First-principles data

DFT-r2SCAN predicts that the (02-21) zirconium ditelluride surface (P-3m1, no. 164) (slab: large) has an Ead of F using r²SCAN of -1.70 eV. B3LYP predicts that Cu16PtSi7O24 (Pm) has a computed direct gap Eg^dir of 0.87 eV, a mass per unit volume of 4.36 g/cc and a signed distance to the hull of all other phases (positive above) of 168 meV per atom.